Simulation summary

| formula | symmetry | theory | formation energy from the elements [eV atom⁻¹] |
|---|---|---|---|
| RbBaCl$_{3}$ | R$\bar{3}$, No. 148 | DFT-r2SCAN | -2.59 |